According to HISS, oxygen vacancy with incorporated hydrogen near the interface between amorphous HfO2 and the amorphous In2O3 beneath it (0.0 Å deep in a-HfO2, measured from interface 1) (remark: one site in one model; one charge is only metastable; the glass itself may hold the carrier; the passivant doesn't stay bonded at the defect; includes a wider rearrangement of the stack; its depth differs with its charge; the same calculation in HSE06 missed its lab check) has a transition level above valence band of amorphous In2O3 (+3/+1) of 3.61 eV.